First-principles data

Q: What does revPBE+D3(BJ) give for ordered Hg0.5Zn0.5S0.5Te0.5 in R3m?
A: The lowest optical-branch frequency at the BZ center (negative for an imaginary mode) is 28.00 cm-1.

Q: What does r²SCAN+rVV10 give for HfGeTi2O8 in Pmm2 (-2% biaxial strain in the (001) plane)?
A: The out-of-plane strain ε⊥ for the (001) orientation is 3.755 %.

Q: What does PBE+D3(BJ) give for HfTe2 in P-3m1 (-4.5% uniaxial strain along [1-100], other dimensions held)?
A: The average nearest-neighbor distance is 2.833 Å, the distance from hafnium to the closest atom in its first coordination shell is 2.833 Å and the d_max from Hf to its first coordination shell is 2.862 Å.

Task: estimate the r2SCAN result for CdSnS2 in P4mm (remark: doubtful: it includes the strain energy of another functional's geometry).
Answer: enthalpy of formation -0.3 eV/atom

Task: estimate the PET-OMAD-S (machine-learned potential) result for ordered Ba0.5Sr0.5TiO3 in Fm-3m.
Answer: atomic volume 12 A^3/atom

Q: What does PBE give for MgPbTi2O6 in I4mm?
A: The hole eff. mass (directional harmonic avg.) is 0.848 m_e.

Task: estimate the PBE+D3(BJ) result for AgTi3Se6 in P-3m1.
Answer: density of states within about 0.2 eV of the Fermi energy 0.455 states/eV per atom

Q: What does PBE give for ordered Sc0.5Al0.5N in Cm (-1.5% uniaxial strain along [001])?
A: The electron band mass is 1.02 m_e.